## NbO2 (I41/a), (110) surface, 10.3 Å film
PET-MAD-S 1.6+D3(BJ) (machine-learned potential) results
surface energy: 1.3 J/m2